First-principles data

[r2SCAN] V3Co4Ga (Fmmm): computed band gap = 0.00 eV
[r2SCAN] La₃Al₂Sn₂ (Immm), (100)-oriented surface, 11.0 Å film: computed band gap = 0.00 eV